Simulation summary

SrZrNi2Ga2 (space group Imm2, orthorhombic) (at 0.5 gigapascals) was studied in PBE, where its average DOS within approximately ±0.2 eV of the Fermi level equals 0.740 states/eV per atom. bcc Cs ((111) biaxial strain, ε = -1.5%) was studied in LDA, where its average DOS within approximately ±0.2 eV of the Fermi level equals 1.270 states/eV per atom and its Fermi-surface average of vF equals 5.293 10⁵ m/s. FePtPdNi (space group Pmmm, orthorhombic) (+2% axial strain in the [001] direction) was studied in optB86b-vdW, where its average DOS within approximately ±0.2 eV of the Fermi level equals 0.911 states/eV per atom, its Fermi-surface average of vF equals 2.862 10⁵ m/s, its spin polarisation in the vicinity of the Fermi level equals -60.53 % and its largest atomic spin magnetic moment equals 3.157 μB. WGeSi (space group I4mm, tetragonal) was studied in LAK, where its average DOS within approximately ±0.2 eV of the Fermi level equals 0.099 states/eV per atom. Y4Pd4InBi (space group P4/m) was studied in PBE, where its average DOS within approximately ±0.2 eV of the Fermi level equals 0.643 states/eV per atom. A 2D form of TiVSe2Te2 was studied in PW91, where its average DOS within approximately ±0.2 eV of the Fermi level equals 0.524 states/eV per atom, its spin polarisation in the vicinity of the Fermi level equals 41.09 % and its largest atomic spin magnetic moment equals 1.159 μB. W3Ge2Si4 (space group Cm) (at 4 GPa) was studied in PBE, where its average DOS within approximately ±0.2 eV of the Fermi level equals 0.134 states/eV per atom. MoWRu4Co2 (space group P-6m2, hexagonal) ((0001) biaxial strain, ε = +1%) was studied in revPBE, where its average DOS within approximately ±0.2 eV of the Fermi level equals 1.135 states/eV per atom, its spin polarisation in the vicinity of the Fermi level equals -2.08 % and its largest atomic spin magnetic moment equals 1.428 μB. Within LDA, TiVCo2 (space group Pmm2, orthorhombic) is found to have an average DOS within approximately ±0.2 eV of the Fermi level of 1.259 states/eV per atom and a Fermi-surface average of vF of 2.354 10⁵ m/s. Within PBEsol, MgCdTe2 (space group P4/mmm, tetragonal) (-0.5% axial strain in the [001] direction) is found to have an average DOS within approximately ±0.2 eV of the Fermi level of 0.246 states/eV per atom, a Fermi-surface average of vF of 4.176 10⁵ m/s, an elastic strain energy of 0.148 meV/atom and an axial stress under uniaxial loading (tensile positive) of -0.434 GPa. Within PBE, Ti3Al5 (space group Pmmm, orthorhombic) (+1% axial strain in the [100] direction) is found to have an average DOS within approximately ±0.2 eV of the Fermi level of 0.590 states/eV per atom. WReSe2Te2 (space group P3m1, trigonal) was studied in r2SCAN+D3(BJ), where its average DOS within approximately ±0.2 eV of the Fermi level equals 0.593 states/eV per atom.